DFT results

1. β-Si3N4(0001) with 6.0 OH and 6.0 NH per nm², N atom (in C11H24HfN3; bonded to 2 C and Hf; N-C 1.45 Å, N-Hf 2.12 Å) of reacted HfCp(NMe2)3 (turned into C11H24HfN3 (with H from the slab, on O)), coverage 0.67 per nm²: r²SCAN+rVV10 (remark: the surface is metastable, as it has a lower form; other products may be lower) z coordinate relative to the highest non-hydrogen atom of the slab without adsorbate 4.1 Å
2. clean Pd(111), ordered monolayer of the thiol C6H6S (R-SH → RS* + ½ H2, R = phenyl): rev-vdW-DF2 (remark: this kind of calculation missed its lab check; r2SCAN+rVV10's magnetism here may be an artefact) packing density with the lowest energy per molecule among 3.81, 4.36 and 5.09 3.81 molecules/nm²